{"compound": "low-density non-crystalline InGaZnO4 (mass density 4.75 g/cm³)", "system": "O atom (of those within 4 Å) whose 1s level changes most at an O vacancy (charge +2)", "method": "LAK with a full core hole on r2SCAN geometries", "remark": "such values missed their lab check; a learned potential made the glass; some sites aren't minima in HSE06; some sites include a lasting rearrangement of the glass", "shift of the onset of the O K-edge absorption (relative to the same atom without the defect, mean over 36 sites) [eV]": -0.16, "shift of the onset of the O K-edge absorption (relative to the same atom without the defect, lowest of 36 sites) [eV]": -1.25, "shift of the onset of the O K-edge absorption (relative to the same atom without the defect, highest of 36 sites) [eV]": 0.86, "scatter (1σ) of the shift of the onset of the O K-edge absorption (over 36 sites) [eV]": 0.52, "shift of the onset of the O K-edge absorption (relative to the same atom without the defect, mean over the 3 sites where it's bonded to 2 Ga and 1 Zn) [eV]": 0.40, "shift of the onset of the O K-edge absorption (relative to the same atom without the defect, mean over the 5 sites where it's bonded to 2 In and 1 Ga) [eV]": -0.52}